Simulation summary

## Pna21 ZnCl2(010) on F-43m InP(110)
r²SCAN+rVV10 with HSE06 band edges results
VBM of ZnCl2 relative to InP: -2.44 eV
CBM of ZnCl2 relative to InP: 1.74 eV

## LiNi4Zn8 (I4/mmm), (101) surface, no spin
r²SCAN results
surface formation energy: 1.52 J/m^2

## Mn4Al11 (P-1)
r²SCAN results
−ΔE for reaction with Mg(s): 0.03 eV per Mg atom
first-step mass gain due to Mg uptake: 30.6 %

## Fm-3m YH2(111) on Fm-3m ZrO2(111), fit 2
r²SCAN+rVV10 results
shortest nearest-neighbor distance across the interface: 2.00 angstrom
dipole-induced potential shift at the interface: -0.162 eV

## Al (100) (Fm-3m)/RuAl2 (001) (Fddd) junction
r²SCAN+rVV10 results
remark: this method failed a lab check: work of separation
separation work: 2.70 J/m^2

## Fm-3m TmN(100) on I-4 Cu2ZnSnS4(001)
r²SCAN+rVV10 with HSE06 band edges results
remark: 4f levels left out
VBM of TmN relative to Cu2ZnSnS4: 0.0650 eV
CBM of TmN relative to Cu2ZnSnS4: -0.329 eV

## SrS2 (100) (I4/mcm) with a SrV2O6 (100) (Pnma) overlayer
r²SCAN+rVV10 with HSE06 band edges results
VBM of SrV2O6 relative to SrS2: -3.51 eV
CBM of SrV2O6 relative to SrS2: -1.68 eV

## InF3 (01-12) (R-3c)/ZnAs (010) (Pbca) junction
r²SCAN+rVV10 results
separation work: 0.634 J/m^2
shortest nearest-neighbor distance across the interface: 1.95 angstrom
dipole-induced potential shift at the interface: 0.279 eV

## NbRu (101) (P4/mmm)/NbGa3 (112) (I4/mmm) junction, coincidence cell 2
r²SCAN+rVV10 results
separation work: 3.73 J/m^2
shortest nearest-neighbor distance across the interface: 2.61 angstrom
work function difference (NbRu minus NbGa3): 0.0764 eV

## Ti3B4 (001) (Immm)/NaF (100) (Fm-3m) junction
r²SCAN+rVV10 results
remark: this method failed a lab check: work of separation
separation work: 0.517 J/m^2

## Fm-3m Cu(100) on Fm-3m HoN(100)
r²SCAN+rVV10 results
remark: this method failed a lab check: work of separation
separation work: 1.67 J/m^2

## BP (110) (F-43m) with a Bi2Sn2O7 (110) (Fd-3m) overlayer
r²SCAN+rVV10 with HSE06 band edges results
VBM of Bi2Sn2O7 relative to BP: -1.90 eV
CBM of Bi2Sn2O7 relative to BP: -0.338 eV

## NbN (10-10) (P-6m2)/Au (100) (Fm-3m) junction
r²SCAN+rVV10 results
separation work: 1.75 J/m^2
shortest nearest-neighbor distance across the interface: 2.23 angstrom
work function difference (NbN minus Au): 0.531 eV

## TiSi (001) (Pnma) deposited on Ga2O3 (100) (C2/m)
r²SCAN+rVV10 with HSE06 band edges results
remark: this method failed a lab check: a barrier's change between two metals on one substrate
n-type Schottky barrier height: 0.0761 eV
p-type Schottky barrier height: 4.09 eV

## RbBr (100) (Fm-3m) with a WSe2 (0001) (P63/mmc) overlayer
r²SCAN+rVV10 with HSE06 band edges results
VBM of WSe2 relative to RbBr: 1.39 eV
CBM of WSe2 relative to RbBr: -2.56 eV

## CsPbBr3 (010) (Pnma) with a KTbS2 (10-14) (R-3m) overlayer
r²SCAN+rVV10 with HSE06 band edges results
remark: 4f levels left out
VBM of KTbS2 relative to CsPbBr3: -0.395 eV
CBM of KTbS2 relative to CsPbBr3: 1.08 eV